r²SCAN run on Mg/Hf co-doped rocksalt AlN with 25% Mg and 25% Hf on the cation sites, fully relaxed, single Al24Mg12Hf12N48 SQS (remark: not checked against measurements) finished: lattice constant a = 4.279 Å
LDA run on Er-doped layered hexagonal AlN (25% of cation sites, layers held flat), fully relaxed, single Al36Er12N48 SQS (remark: not checked against measurements) finished: lattice constant a = 3.428 Å, lattice constant c = 4.384 Å
r²SCAN run on ZrO2 (polar orthorhombic Pca2₁) doped with Zn on 3.12% of the cation sublattice and charge-balanced by vacancies on 1.56% of O sites, (111) epitaxial film, +2% biaxial strain, alloy modeled by one Zr31ZnO63 SQS (remark: not checked against measurements) finished: lattice constant a = 5.338 Å, lattice constant b = 5.111 Å, lattice constant c = 5.135 Å
r2SCAN+rVV10 run on polar orthorhombic (Pca21) Hf0.5Zr0.5O2, (101) film at -2% biaxial strain, one quasi-random Hf16Zr16O64 cell (remark: not checked against measurements) finished: lattice constant a = 5.249 Å, lattice constant b = 4.939 Å, lattice constant c = 5.055 Å